First-principles data

Task: estimate the ωB97X-D3(BJ) result for the reaction of In(CH3O)2(CH3) with CH3OH to form In(CH3O)3 and CH4 in the gas phase.
Answer: entropy of activation at 298 K with respect to the free reactants (singlet channel, 1 bar standard state) -159.5 J/(mol K) and zero-point energy correction to the activation enthalpy from separated reactants (singlet pathway) -8.6 kJ mol⁻¹

Task: estimate the ωB97X-D3(BJ) result for the protolysis MoO2Cl2 + CH3C(O)OH → MoO2(CH3C(O)O)Cl + HCl (gas phase).
Answer: entropy of activation at 298 K with respect to the free reactants (singlet channel, 1 bar standard state) -174.9 J/(mol K) and zero-point energy correction to the activation enthalpy from separated reactants (singlet pathway) -7.0 kJ mol⁻¹

Task: estimate the ωB97X-D3(BJ) result for the gas-phase abstraction TaH3Cp2 + NH2 → TaH2Cp2 + NH3.
Answer: molar activation entropy from infinitely separated reactants along the doublet reaction path at 1 bar and 298 K -125.8 J/(mol K) and zero-point energy of the doublet transition state relative to the separated reactants 6.2 kJ mol⁻¹